Computed values

[DFT (PBEsol)] Au self-diffusion in bulk fcc Au (remark: the same calculation in r2SCAN missed its lab check): V_Au formation energy = 0.62 eV, Au self-interstitial atom formation energy = 3.86 eV